DFT results

Formula, Space group, Method, Volume [Å³/atom]
MgSeO3, R-3, vdW-DF3-opt2, 13